DFT results

(110) surface of molybdenum with a 2×1 superstructure of oxygen in threefold hollows at half-monolayer coverage, surface Mo atom (bonded to O and 10 Mo, and to N of the adsorbate; 1.0 Å below the adsorbate-free surface's top heavy atom) beside reacted Hf(NEt2)4 (split into C12H30HfN3 (on O) and C4H10N (on Mo)), adsorbate coverage of 0.55 per nm² by RPBE ΔSCF on r2SCAN+rVV10 geometries (remark: its lab check passed, but had no case like this; other products may be lower) => Mo 3d5/2 binding energy (referenced to the Fermi level, calibrated to one measured line) 228.11 eV, XPS chemical shift of Mo 3d5/2 from the substrate component 0.21 eV